compound; space group; case; functional; remark; result; experiment
Mg2Zn2S3Se; P3m1; Sb substituting for Se, under +1.6% of biaxial strain in the (0001) plane (on the ordered crystal's own axes), 1 in 4; AM05; doubtful: it includes the strain energy of another functional's geometry; substitution energy 2.6 eV; -
HfIrSi2; Pmn21; (100) surface plane, 8.1 Å film; DFT (PBE); -; density of states within about 0.2 eV of the Fermi level 0.443 states/eV per atom; -
PtPd2NiSi4; Pm; neutral missing Si atom (v_{Si}) (site 3 of 4), 32-atom cell, from the pure elements; r2SCAN meta-GGA; -; formation energy 1.1 eV; -
diamond cubic Si; Fd-3m; (111) surface plane, 6.3 Å film, hydrogen-capped; DFT (PBE); -; calculated band gap 1.4 eV; bulk Si (diamond, Fd-3m): band gap 1.11 eV (298 K)